DFT results

cubic La₃Cu₃Bi₄ (I4̄3d, #220) by r2SCAN+rVV10 → highest phonon frequency 163 cm-1, highest longitudinal phonon frequency at gamma 163 cm-1, mean phonon frequency 105 cm-1, Debye temperature of the mean phonon frequency 201 K, widest phonon gap 7 cm-1, zero point energy 19.5 meV/atom
monoclinic K₃VO(CO₃)(O₂)₂ (Cm, #8), electron carriers by r2SCAN with spin–orbit coupling (remark: The electrons are so heavy that they may hop rather than move in bands, which the calculation assumes) → Seebeck coefficient at 300 K (doping 1e+18 per cm³) -750 μV/K, Seebeck coefficient at 300 K (doping 1e+19 per cm³) -552 μV/K, Seebeck coefficient at 300 K (doping 1e+20 per cm³) -353 μV/K, Seebeck coefficient at 300 K (doping 1e+21 per cm³) -155 μV/K
monoclinic Ca₅(BO₃)₃F (Cm, #8) by r2SCAN → elastic constant (C11) 161 GPa, elastic constant (C12) 66.5 GPa, elastic constant (C13) 76.5 GPa, elastic constant (C22) 163 GPa, elastic constant (C23) 56.1 GPa, elastic constant (C33) 148 GPa
cubic BiNiSe (P2₁3, #198) by r2SCAN → plasma energy 2.7 eV, root mean square Fermi speed 0.31 ×10⁶ m/s, states of both spins at Fermi level 0.61 per eV per atom, electron phonon coupling lambda 0.30, transport electron phonon coupling 0.31, phonon energy below which half of the transport coupling lies 15 meV
Pd5ZnSe (P4/mmm) by r2SCAN with spin–orbit coupling (remark: The undoped crystal's own electrons and holes change the coefficient by 10 μV/K or more up to 10²¹ per cm³ at 300 K, up to 10²¹ at 600 K and up to 10²¹ at 900 K, and the second set's often at heavier doping and lower temperature too. Those values hang on the overlap, and on giving electrons and holes the same relaxation time. r2SCAN can close a real gap. HSE06 gives these bands no gap) → undoped conductivity over relaxation time (a, 300 K) 130 ×10¹⁸ per Ω m s, undoped conductivity over relaxation time (a, 600 K) 130 ×10¹⁸ per Ω m s, undoped conductivity over relaxation time (a, 900 K) 140 ×10¹⁸ per Ω m s, undoped conductivity over relaxation time (c, 300 K) 250 ×10¹⁸ per Ω m s, undoped conductivity over relaxation time (c, 600 K) 250 ×10¹⁸ per Ω m s, undoped conductivity over relaxation time (c, 900 K) 240 ×10¹⁸ per Ω m s
chalcopyrite CdGeAs2 (I-42d) by r2SCAN+rVV10 → percent change of axes for 1 percent of volume (a) 0.30, percent change of axes for 1 percent of volume (c) 0.39
trigonal Mo₂Se₃S (P3m1, #156) by r2SCAN+rVV10 → thermal pressure at 300 K (a) 1.8 MPa/K, thermal pressure at 300 K (b) 1.8 MPa/K, thermal pressure at 300 K (c) 0.62 MPa/K
triclinic CoV₃O₈ (P1, #1), T = 300 K by r2SCAN+U → frequency below which heat is carried in 100 nm grains (50%) 83 cm-1, frequency below which heat is carried in 100 nm grains (90%) 276 cm-1